DFT results

At the DFT (r2SCAN) level, the V$_{\mathrm{O}}$-V$_{\mathrm{O}}$ complex in HfO$_{2}$ (space group Pca2$_{1}$) (in its lowest form at each charge) (remark: not checked against measurements) shows a lowest principal value of the elastic dipole (positive if it expands the crystal) (charge -4, Fermi level at the valence band top) of -5.0 eV, a middle principal value of the elastic dipole (positive if it expands the crystal) (charge -4, Fermi level at the valence band top) of 14.6 eV and a highest principal value of the elastic dipole (positive if it expands the crystal) (charge -4, Fermi level at the valence band top) of 16.4 eV.

At the DFT (r2SCAN) level, the Ru$_{\mathrm{i}}$ defect in 4H-SiC (in its lowest form at each charge) (remark: not checked against measurements) shows a lowest principal value of the elastic dipole (positive if it expands the crystal) (charge +2, Fermi level at the valence band top) of 6.6 eV, a middle principal value of the elastic dipole (positive if it expands the crystal) (charge +2, Fermi level at the valence band top) of 21.9 eV and a highest principal value of the elastic dipole (positive if it expands the crystal) (charge +2, Fermi level at the valence band top) of 21.9 eV.